DFT results

Within r²SCAN+rVV10, KZnAlAs2 in No. 156 is found to have an enthalpy of formation of -0.6 eV atom⁻¹. Within PBE, Cs5Cu2F8 in Immm is found to have a cell volume per atom of 28 Å³ per atom. Within r²SCAN, CrRh in No. 194 is found to have a ρ_calc of 9.37 g cm⁻³, a ΔE vs. competing phases of 85 meV atom⁻¹ and a DOS at EF of 0.85 per eV per atom. (ClO2)ClO4 (dichlorine hexaoxide) in No. 9 was studied in r²SCAN+D4, where its enthalpy of formation equals 0.1 eV atom⁻¹. Rb7Pt6Sb4 in No. 166 was studied in r²SCAN+rVV10, where its ρ_calc equals 7.46 g cm⁻³, its cohesion energy equals 3.56 eV atom⁻¹ and its DOS at EF equals 0.42 per eV per atom. GdAg6In in No. 225 was studied in r²SCAN, where its cell volume per atom equals 19 Å³ per atom. RbAcS2 in No. 166 was studied in G0W0 with the Bethe-Salpeter equation (from r²SCAN), where its lowest direct exciton energy (G0W0+BSE) equals 4.15 eV and its computed exciton binding energy included in the optical gap equals 0.48 eV. ReFeAl4 in No. 22 was studied in r²SCAN, where its enthalpy of formation equals -0.3 eV atom⁻¹.